DFT results

Ca4 O6 Rh1 [R-3c] | r2SCAN meta-GGA | site moments (Rh) 0.51 μB
O8 P2 Tl1 W1 [P-1] | r²SCAN+U | site moments (W) 0.46 μB
Ca1 O6 Pu1 Sr2 [P2_1/c] | r²SCAN+U | site moments (Pu) 2.11 μB
Fe1 Mn2 Rh3 [P4/mmm] | r2SCAN meta-GGA | site moments (Mn) 3.80 μB | site moments (Fe) 3.46 μB
Ag1 Co2 F12 [P-1] | r²SCAN+U+rVV10 | site moments (Ag) -0.32 μB | site moments (Co) 3.14 μB
Cr2 Ni1 O8 Rb1 [P-3] | r²SCAN+U | site moments (Ni) 1.04 μB | site moments (Cr) 0.06 μB
F6 K1 Mo1 V1 [P312] | r²SCAN+U | site moments (V) 2.28 μB | site moments (Mo) -1.76 μB
Cl6 Cs2 Na1 V1 [Fm-3m] | r²SCAN+U+rVV10 | site moments (V) 1.75 μB